According to PBEsol, Y,Ce-codoped polar orthorhombic (Pca2_1) ZrO2 with Y on 6.25% and Ce on 3.12% of the cation sites and compensating vacancies on 1.56% of the O sites (mechanically free, single SQS configuration Zr29Y2CeO63, uniform polarization flip, spacer layers turn polar and polar layers turn into spacers) (remark: not checked against measurements) has a ferroelectric switching energy barrier of 31.6 meV per formula unit, an energy of the switched state relative to the initial state, with the dopant sites unchanged of 19.9 meV per formula unit and a Psp (half the switching charge along c) of 45.6 μC/cm2.
At the LDA level, polar orthorhombic (Pca21) Hf0.5Zr0.5O2 with Sn on 6.25% of the cation sites and uncompensated vacancies on 1.56% of the O sites (stress-free, one quasi-random Hf15Zr15Sn2O63 cell, uniform polarization reversal with oxygen crossing the cation planes, through Pbcm) (remark: not checked against measurements) shows a ferroelectric switching energy barrier of 138.3 meV per formula unit, an energy of the switched state relative to the initial state, with the dopant sites unchanged of 1.5 meV per formula unit and a Psp (half the switching charge along c) of 66.8 μC/cm2.
According to PBEsol, La,Ge-codoped polar orthorhombic (Pca2_1) ZrO2 with La on 12.5% and Ge on 6.25% of the cation sites and compensating vacancies on 3.12% of the O sites (zero external stress, single Zr26La4Ge2O62 SQS cell, lowest-lying free (unconstrained) switching path found, 32-f.u. cell) (remark: not checked against measurements; the polar phase is strongly distorted; a more distorted form of the stress-free polar phase is lower) has a ferroelectric switching energy barrier of 84.2 meV per formula unit.
According to r2SCAN, polar orthorhombic (Pca21) Hf0.5Zr0.5O2 with Y on 6.25% of the cation sites, Ce on 3.12% of the cation sites and compensating vacancies on 1.56% of the O sites (stress-free, one quasi-random Zr15Hf14Y2CeO63 cell, uniform polarization reversal through the tetragonal structure) (remark: not checked against measurements) has a ferroelectric switching energy barrier of 47.1 meV per formula unit, an energy of the switched state relative to the initial state, with the dopant sites unchanged of 25.5 meV per formula unit and a Psp (half the switching charge along c) of 45.1 μC/cm2.
At the LDA level, scandium-doped wurtzite GaN (50% of cation sites) ((0001) film, +3% biaxial strain, Ga24Sc24N48 SQS cell, homogeneous polarization switching via the h-BN-like structure) (remark: not checked against measurements) shows a ferroelectric switching energy barrier of 41.5 meV per formula unit and an energy of the switched state relative to the initial state, with the dopant sites unchanged of 1.9 meV per formula unit.
At the PBEsol level, polar orthorhombic (Pca21) HfO2 ((001) film at -1% biaxial strain, lowest unconstrained path found for polarization reversal in 32 formula units) (remark: not checked against measurements) shows a ferroelectric switching energy barrier of 32.8 meV per formula unit.
According to HSE06 on r2SCAN+rVV10 geometries, wz-AlN:Zn,Ta with 33.3% Zn and 16.7% Ta as percentages of all cation sites (zero external stress, single Al24Zn16Ta8N48 SQS cell, lowest-lying free (unconstrained) switching path found, 48-f.u. cell) (remark: not checked against measurements) has a ferroelectric switching energy barrier of 31.8 meV per formula unit.
According to r2SCAN+rVV10, vacancy-compensated Zn-doped wurtzite GaN (Zn on 12.5% of cation sites, vacancies on 4.17% of N sites) (σ = 0, Ga42Zn6N46 SQS (one configuration), homogeneous P reversal, wurtzite → h-BN-like → inverted wurtzite) (remark: not checked against measurements) has a ferroelectric switching energy barrier of 410.1 meV per formula unit and an energy of the switched state relative to the initial state, with the dopant sites unchanged of 18.3 meV per formula unit.
At the HSE06 on r2SCAN+rVV10 geometries level, lutetium-doped wurtzite AlN (16.7% of cation sites) ((0001) film, +2% biaxial strain, Al40Lu8N48 SQS cell, homogeneous polarization switching via the h-BN-like structure) (remark: not checked against measurements) shows a ferroelectric switching energy barrier of 258.6 meV per formula unit.
According to LDA, nonstoichiometric wurtzite-type ZnO in which 6.25% of the oxygen positions are left empty and uncompensated (mechanically free, Zn48O45 cell, lowest of the unconstrained pathways found for reversing the polarization of 48 formula units) (remark: not checked against measurements) has a ferroelectric switching energy barrier of 62.6 meV per formula unit.
At the PBEsol level, ZrO2 (Pca2₁) doped with Te at 6.25% of the cation sublattice (mechanically free, single SQS configuration Zr30Te2O64, uniform polarization flip, spacer layers turn polar and polar layers turn into spacers) (remark: not checked against measurements; the saddle didn't fully converge; the band's highest image may be no saddle; another path to the same state is lower) shows a ferroelectric switching energy barrier of 110.1 meV per formula unit.
At the HSE06 on r2SCAN+rVV10 geometries level, wurtzite AlN doped with Sc (41.7% of all cation sites), with the dopants filling adjacent c-planes in sequence (mechanically free, Al28Sc20N48 cell, lowest of the unconstrained pathways found for reversing the polarization of 48 formula units) (remark: not checked against measurements; its saddle is one of uniform reversal) shows a ferroelectric switching energy barrier of 47.9 meV per formula unit.
At the LDA level, Ge-substituted wurtzite Al0.75Sc0.25N (cation-site fraction 18.8%) with compensating cation vacancies (cation-site fraction 6.25%) (zero external stress, single Al24Sc12Ge9N48 SQS cell, lowest-lying free (unconstrained) switching path found, 48-f.u. cell) (remark: not checked against measurements) shows a ferroelectric switching energy barrier of 51.7 meV per formula unit.
According to r2SCAN+rVV10, wurtzite Al0.67Sc0.33N with Zn on 12.5% of the cation sites and compensating vacancies on 4.17% of the N sites (stress-free, one quasi-random Al26Sc16Zn6N46 cell, uniform polarization reversal through the layered hexagonal structure) (remark: not checked against measurements) has a ferroelectric switching energy barrier of 46.8 meV per formula unit and an energy of the switched state relative to the initial state, with the dopant sites unchanged of 23.4 meV per formula unit.
According to HSE06 on r2SCAN+rVV10 geometries, wurtzite ZnO with a Mg cation site fraction of 50% and every dopant column along c fully occupied (no applied stress, Zn24Mg24O48 supercell, polarization reversed uniformly by way of the layered hexagonal phase) (remark: not checked against measurements) has a ferroelectric switching energy barrier of 52.0 meV per formula unit.
According to PBEsol, vacancy-compensated Mg-doped wurtzite Al0.67Sc0.33N (Mg on 6.25% of cation sites, vacancies on 2.08% of N sites) (zero external stress, single Al29Sc16Mg3N47 SQS cell, lowest-lying free (unconstrained) switching path found, 48-f.u. cell) (remark: not checked against measurements) has a ferroelectric switching energy barrier of 36.8 meV per formula unit.
According to LDA, polar orthorhombic (Pca21) ZrO2 with Ti on 25% of the cation sites (stress-free, one quasi-random Zr24Ti8O64 cell, uniform polarization reversal with oxygen crossing the cation planes, through Pbcm) (remark: not checked against measurements) has a ferroelectric switching energy barrier of 87.5 meV per formula unit, an energy of the switched state relative to the initial state, with the dopant sites unchanged of -1.4 meV per formula unit and a Psp (half the switching charge along c) of 67.9 μC/cm2.
According to LDA, Hf0.5Zr0.5O2 with molybdenum on 12.5% of its cation sites and charge-compensating vacancies on 6.25% of its cation sites, in the polar orthorhombic Pca2_1 phase (σ = 0, Zr14Hf12Mo4O64 SQS (one configuration), homogeneous P reversal through Pbcm, O anions traversing the metal planes) (remark: not checked against measurements) has a ferroelectric switching energy barrier of 156.5 meV per formula unit, an energy of the switched state relative to the initial state, with the dopant sites unchanged of -5.5 meV per formula unit and a Psp (half the switching charge along c) of 73.0 μC/cm2.
According to r2SCAN, polar orthorhombic (Pca21) Hf0.5Zr0.5O2 with Sc on 6.25% of the cation sites, compensating vacancies on 1.56% of the O sites and uncompensated vacancies on 1.56% of the O sites (stress-free, one quasi-random Hf15Zr15Sc2O62 cell, uniform polarization reversal with oxygen crossing the cation planes, through Pbcm) (remark: not checked against measurements) has a ferroelectric switching energy barrier of 163.2 meV per formula unit, an energy of the switched state relative to the initial state, with the dopant sites unchanged of 8.4 meV per formula unit and a Psp (half the switching charge along c) of 67.8 μC/cm2.
According to r2SCAN, lutetium-doped wurtzite GaN (41.7% of cation sites) (zero external stress, single Ga28Lu20N48 SQS cell, lowest-lying free (unconstrained) switching path found, 48-f.u. cell) (remark: not checked against measurements) has a ferroelectric switching energy barrier of 66.2 meV per formula unit.
According to PBEsol, polar orthorhombic (Pca21) Hf0.5Zr0.5O2 with Ca on 3.12% of the cation sites and compensating vacancies on 1.56% of the O sites ((111) film at 0% biaxial strain, one quasi-random Zr16Hf15CaO63 cell, uniform polarization reversal with oxygen crossing the cation planes, through Pbcm) (remark: not checked against measurements) has a ferroelectric switching energy barrier of 152.7 meV per formula unit, an energy of the switched state relative to the initial state, with the dopant sites unchanged of 0.7 meV per formula unit and a Psp (half the switching charge along c) of 65.7 μC/cm2.
At the r2SCAN level, wz-Al0.67Sc0.33N:Mg,Hf with 2.08% Mg and 2.08% Hf as percentages of all cation sites (zero external stress, single Al30Sc16HfMgN48 SQS cell, lowest-lying free (unconstrained) switching path found, 48-f.u. cell) (remark: not checked against measurements) shows a ferroelectric switching energy barrier of 72.4 meV per formula unit.
At the PBEsol level, polar orthorhombic HfO2 containing Si on 6.25% of the cation sites in a planar arrangement, adjacent cation planes normal to the b axis being filled in turn (crossing pathway (O through the cation planes, via Pbcm), uniform ferroelectric switching in a Hf30Si2O64 supercell at zero stress) (remark: not checked against measurements) shows a ferroelectric switching energy barrier of 182.7 meV per formula unit, an energy of the switched state relative to the initial state, with the dopant sites unchanged of 7.6 meV per formula unit and a Psp (half the switching charge along c) of 77.4 μC/cm2.
According to r2SCAN+rVV10, ZrO2 (Pca2₁) doped with Ce at 6.25% of the cation sublattice (0% biaxially strained (001) film, disorder represented by a single Zr30Ce2O64 SQS, concerted polarization flip, polar and spacer layers exchanging roles) (remark: not checked against measurements) has a ferroelectric switching energy barrier of 33.6 meV per formula unit, an energy of the switched state relative to the initial state, with the dopant sites unchanged of 0.0 meV per formula unit and a Psp (half the switching charge along c) of 50.8 μC/cm2.